| Formula | Space group | Case | Functional | Result |
|---|---|---|---|---|
| cubic Sn6SiO8 | F-43m, no. 216 | at 7.5 GPa | DFT-PBEsol | theoretical smallest direct gap 0.936 eV |
| Ruddlesden-Popper Ba2SnO4 | I4/mmm | -1.6% biaxial strain in the (001) plane | optB88-vdW | theoretical band gap 2.38 eV |